First-principles data

N-incorporated SiO2 on 4H-SiC(11-20), Si atom (bonded to 1 N at 1.88 Å and 2 C at 2.03 to 2.05 Å; 0.0 Å from the defect's centre; 0.4 Å into the 4H-SiC from the interface) at a Si dangling bond (backed by two C and one N) (charge -1; 0.4 Å into the 4H-SiC from the interface) in a stack by HSE06 ΔSCF (remark: atoms' shifts narrowly missed their lab check; one small model of the interface; the frozen core made Si's shifts 12% too large in test molecules) → shift in the silicon 2p core-electron binding energy from its mean inside the pristine 4H-SiC -1.68 eV
Si(001)–SiO2 interface model 3, Si atom (bonded to 4 Si at 2.39 to 2.55 Å; 0.8 Å from the defect's centre; 4.2 Å into the Si from the interface) at a Si vacancy (charge -1; spin moment 1 μB; 4.8 Å into the Si from the interface) in a stack by PBEsol ΔSCF on HSE06 geometries (remark: atoms' shifts narrowly missed their lab check; one small model of the interface; the mean of any spin-split line; atoms move off their sites; the frozen core made Si's shifts 12% too large in test molecules) → BE(Si 2p) − mean BE(Si 2p inside defect-free Si) 0.09 eV
Si, Au_Si–Sn_Si center, charge -1, atom: Si with 3 Si at 2.33 to 2.34 Å and 1 Au at 2.36 Å, 2.4 Å from the defect by HSE06 ΔSCF on r²SCAN geometries (remark: such values missed their lab check; one k-point can split like atoms by about 0.3 eV; the frozen core may make Si's shifts 10 to 20% too large) → Si 2p core-level binding energy shift from the defect-free crystal -0.98 eV